Computed values

| Crystal | Symmetry | Theory | Remark | Result |
|---|---|---|---|---|
| Ni4Cu | R-3m, No. 166 | DFT-PBEsol | the magnetic order is undecided | largest atomic moment 0.67 μB; magnetisation 0.49 T; size of the spin polarisation at Fermi level 75 %; lead of parallel spins over the best other order 3 meV per magnetic atom |
| SrLa2CoO6 | Cmmm, No. 65 | r²SCAN+U | - | largest atomic moment 2.15 μB; magnetisation 0.00 T; lead of parallel spins over the best other order -8 meV per magnetic atom |
| Sc2TiPd4SbTe3 | P-42m, No. 111 | DFT-r2SCAN | - | largest atomic moment 0.91 μB; magnetisation 0.00 T; size of the spin polarisation at Fermi level 0.00 %; lead of parallel spins over the best other order -14 meV per magnetic atom |
| Co3Cu5 | P4/mmm, No. 123 | DFT-PBEsol | the magnetic order is undecided | largest atomic moment 1.63 μB; magnetisation 0.63 T; size of the spin polarisation at Fermi level 62 %; lead of parallel spins over the best other order 0.0 meV per magnetic atom |
| Li2Ti3Bi2Te2 | P-3m1, No. 164 | DFT-r2SCAN | - | largest atomic moment 1.32 μB; magnetisation 0.00 T; size of the spin polarisation at Fermi level 0.00 % |
| YMnScGaO6 | P31m, No. 157 | DFT-r2SCAN | the magnetic order is undecided | largest atomic moment 3.16 μB; magnetisation 0.13 T; lead of parallel spins over the best other order -79 meV per magnetic atom |
| FeSc2TaS6 | P6_3/mcm, No. 193 | r²SCAN+rVV10 | - | largest atomic moment 3.17 μB; magnetisation 0.00 T; size of the spin polarisation at Fermi level 0.00 %; lead of parallel spins over the best other order -48 meV per magnetic atom |
| LaVF7 | P2_1, No. 4 | r²SCAN+U+rVV10 | the magnetic order is undecided | largest atomic moment 0.77 μB; magnetisation 0.09 T; lead of parallel spins over the best other order 0.0 meV per magnetic atom |
| MnInBO5 | C2/c, No. 15 | r²SCAN+U | - | largest atomic moment 2.49 μB; magnetisation 0.00 T; lead of parallel spins over the best other order -26 meV per magnetic atom |
| MoMn3As3 | C2/m, No. 12 | r²SCAN+rVV10 | - | largest atomic moment 3.85 μB; magnetisation 0.72 T; size of the spin polarisation at Fermi level 7 %; lead of parallel spins over the best other order -30 meV per magnetic atom |
| NaFe4N4 | I4/m, No. 87 | DFT-PBEsol | - | largest atomic moment 1.14 μB; magnetisation 0.00 T; size of the spin polarisation at Fermi level 0.00 %; lead of parallel spins over the best other order -26 meV per magnetic atom |
| LuScVFe3 | Cmc2_1, No. 36 | DFT-r2SCAN | - | largest atomic moment 2.56 μB; magnetisation 0.34 T; size of the spin polarisation at Fermi level 14 % |
| BaMn3FeF11 | R3c, No. 161 | DFT-r2SCAN | - | largest atomic moment 4.18 μB; magnetisation 0.51 T; lead of parallel spins over the best other order -80 meV per magnetic atom |
| ZnFeIn2Ga2O7N | Cm | r²SCAN+U | - | largest atomic moment 3.97 μB; magnetisation 0.00 T; lead of parallel spins over the best other order -10 meV per magnetic atom |
| Cu2WO6 | P4_2/mnm, No. 136 | DFT-r2SCAN | - | largest atomic moment 0.96 μB; magnetisation 0.00 T; lead of parallel spins over the best other order -105 meV per magnetic atom |
| KBa2RuNb2O9 | P2/m, No. 10 | DFT-r2SCAN | - | largest atomic moment 0.60 μB; magnetisation 0.00 T; size of the spin polarisation at Fermi level 0.00 %; lead of parallel spins over the best other order -5.7 meV per magnetic atom |